Simulation summary

MS-PBEl gives La_{Ti} in α-Ti (1 in every 36 substituted) a density of states within about 0.4 eV of the Fermi level of 1.210 states/eV per atom. r²SCAN+SOC gives a neutral Pd-on-Au antisite (site 1 of 2) in La8Ir3PdAu4 (space group R-3m) (32-atom cell) a density of states within about 0.4 eV of the Fermi level of 0.554 states/eV per atom. GGA-PBEsol predicts that neutral H_{i} in Mn2Zn5Ga (space group Pbam) (32-atom simulation cell) has a density of states within about 0.4 eV of the Fermi level of 0.427 states/eV per atom, a spin polarisation near the Fermi level of -6.48 %, a net spin moment of the cell of 19.54 μB and a largest spin moment on one atom of 2.698 μB. GGA-PBEsol gives Zr-site vanadium (8-fold site) in Zr5Ga3 (space group P6_3/mcm) (1 in every 20 substituted) a density of states within about 0.4 eV of the Fermi level of 0.963 states/eV per atom. GGA-PBEsol gives neutral Si_{C} in SnSi4C (space group Imm2) (30-atom simulation cell) a density of states within about 0.4 eV of the Fermi level of 0.238 states/eV per atom. GGA-PBEsol gives S_{N} (site 2 of 2) in ζ-Ti4N3 (1 in every 12 substituted) (remark: doubtful: the average over energy may be far from the value at the Fermi level itself, and can even change the other way) a density of states within about 0.4 eV of the Fermi level of 0.485 states/eV per atom. TM gives neutral Co_{Ni} (site 1 of 4) in IrCoNi4Al6 (space group I4mm) (24-atom simulation cell) a density of states within about 0.4 eV of the Fermi level of 0.468 states/eV per atom, a spin polarisation near the Fermi level of -0.24 %, a net spin moment of the cell of 1.663 μB and a largest spin moment on one atom of 0.580 μB. optB86b-vdW gives Zn_{Fe} in FeCo2Ga (space group Fm-3m) (1 in every 8 substituted) a density of states within about 0.4 eV of the Fermi level of 0.526 states/eV per atom, a spin polarisation near the Fermi level of -6.49 %, a net spin moment of the cell of 34.08 μB and a largest spin moment on one atom of 2.706 μB. HSE gives Si_{Ga} in Au9Ga2Bi (space group P6/mmm) (1 in every 6 substituted) a density of states within about 0.4 eV of the Fermi level of 0.239 states/eV per atom. r²SCAN gives Ni3GaC (space group R-3m) a density of states within about 0.4 eV of the Fermi level of 0.476 states/eV per atom. r²SCAN gives neutral N_{i} in Y3SeS2 (space group P-3m1) (24-atom simulation cell) a density of states within about 0.4 eV of the Fermi level of 0.382 states/eV per atom. r²SCAN+D3(BJ) predicts that neutral V_{Ti} (4-fold site) in Ti8CN4 (space group R-3m) (26-atom simulation cell) has a density of states within about 0.4 eV of the Fermi level of 0.481 states/eV per atom.